Simulation summary

DFT (LDA) gives bismuth aluminum gallium oxide (Bi₄Al₃GaO₁₂) (#2) a directional harmonic mean hole mass ⟨1/mh*⟩⁻¹ of 1.485 m_e.

DFT-PBEsol gives CaZn4O5 (I4/mmm) a directional harmonic mean hole mass ⟨1/mh*⟩⁻¹ of 1.014 m_e, a Hill shear modulus of 71.37 GPa, a Hill Young's modulus EH of 185.7 GPa, a C11 of 232.2 GPa and a C12 of 88.28 GPa.

DFT (LDA) gives barium lead telluride (BaPbTe₂) (#160) a directional harmonic mean hole mass ⟨1/mh*⟩⁻¹ of 1.048 m_e.

DFT-PBEsol gives ZnSnO3 (R32) a directional harmonic mean hole mass ⟨1/mh*⟩⁻¹ of 1.616 m_e, a Hill shear modulus of 56.14 GPa, a Hill Young's modulus EH of 151.8 GPa, a C11 of 273.5 GPa and a C12 of 153.8 GPa.

DFT-r2SCAN gives copper indium gallium sulfide (Cu₂InGaS₄) (#121) a directional harmonic mean hole mass ⟨1/mh*⟩⁻¹ of 0.358 m_e.

HLE17 predicts that K₂ScSbTe₄ (#10) has a directional harmonic mean hole mass ⟨1/mh*⟩⁻¹ of 0.707 m_e.

DFT-r2SCAN predicts that SrMg₂SbBi (#156) has a directional harmonic mean hole mass ⟨1/mh*⟩⁻¹ of 0.223 m_e.

BLYP+D3(BJ) gives rubidium sodium zinc sulfide (RbNaZnS₂) (#15) a directional harmonic mean hole mass ⟨1/mh*⟩⁻¹ of 1.161 m_e.

BLYP gives KNa₃S₄O₁₀ (#6) (remark: doubtful) a directional harmonic mean hole mass ⟨1/mh*⟩⁻¹ of 5.672 m_e.

DFT (LDA) gives zinc indium selenide (ZnIn₂Se₄) (#111) a directional harmonic mean hole mass ⟨1/mh*⟩⁻¹ of 0.235 m_e.

DFT-r2SCAN gives ordered Ge₂.₅Si₀.₅N₄ (#216) (remark: doubtful) a directional harmonic mean hole mass ⟨1/mh*⟩⁻¹ of 0.700 m_e.

DFT (LDA) predicts that magnesium copper phosphide (MgCuP) (#186) has a directional harmonic mean hole mass ⟨1/mh*⟩⁻¹ of 0.237 m_e and a total energy with respect to the F4̄3m structure of -49.56 meV per atom.